With r²SCAN, we obtain for fluorite-type plutonium dihydride a magnetic moment of 0.00 μB per atom.